We ran r2SCAN on AlRh2Mo [P4/mmm] and found that its DOS within ~0.4 eV of EF is 0.417 states/eV per atom.

We ran r2SCAN on AgAu6V [P4/mmm] and found that its DOS within ~0.4 eV of EF is 0.616 states/eV per atom and its largest local magnetic moment (spin contribution) is 2.766 μB.